surface reaction cyclo[CH(O)CH2CH2CHCHCH2CH2CH](ads) → cod(ads) + O(ads) on Rh(111), cod: 1,5-cyclooctadiene
functional: harmonic transition-state theory on rev-vdW-DF2
remark: this method missed its lab check on barriers
lg(k_fwd/s⁻¹) at 200 °C: 5.5
lg(k_fwd/s⁻¹) at 300 °C: 6.8
lg(k_fwd/s⁻¹) at 400 °C: 7.8
log10 of the reverse rate constant in s⁻¹ at 300 °C, per site at unit coverages: 0.7

a-In–Ga–Zn–O with cation ratio In:Ga:Zn = 2:1:1, In atom (neighbours O at 2.12, 2.12, 2.17 and 2.20 Å; nearest metal Zn at 3.08 Å; 1.89 Å from the defect) with the most spin in its sphere at an O vacancy (charge +1; the missing O was bonded to 1 In, 1 Ga and 1 Zn; nearest metals Ga at 1.7 Å, In at 1.9 Å, Zn at 2.0 Å, Ga at 3.2 Å and Zn at 3.5 Å)
functional: HSE06 on r2SCAN geometries
remark: a learned potential made the glass; this form is never the stable one in HSE06
N_s↑ − N_s↓ in the atom's PAW sphere: 0.079 electrons
α minus β p-electron population in the atom's PAW sphere: 0.062 electrons
d spin density integrated over the atom's PAW sphere: 0.012 electrons

α-AlF3 (space group R-3c), interstitial C
functional: DD-RSH-CAM
remark: a lower state may be missing; the host's gap may be too wide; this method missed its lab check
ε(0/-) − E_v: 10.79 eV
E_c − ε(0/-): 4.73 eV
ε(-/2-) − E_v: 13.47 eV
E_c − ε(-/2-): 2.05 eV

methylated amorphous SiO2 with 2.8 Si-CH3/nm² and 1.4 OH/nm² (model of SiOCH), reaction [C8H17O3P]H* + Ru(EtCp)2 → [C8H17O3P]Ru(EtCp)* + EtCpH (Ru(EtCp)2 = bis(ethylcyclopentadienyl)ruthenium) at a full inhibitor layer of octylphosphonic acid (bound by OctPO3H2 + OH* → PC8H18O3* + H2O; 0.7 per nm²), 1.45 nm² cell, gas at 10 Pa
functional: transition-state theory on ωB97M-V//r2SCAN+rVV10
remark: not checked against measurements; one patch of a glass that a learned potential made; the separated products may be too high; the slab may have a lower form; with estimated vibrations
E_a,des of the gaseous product at 250 °C (Arrhenius): 1.55 eV
log10 k in s⁻¹ for the product desorption step at 250 °C: 4.3